DFT results

TiTaNb$_{2}$Ni$_{8}$ (R3m); PET-OMat-S (machine-learned potential); energy of formation -0.24 eV per atom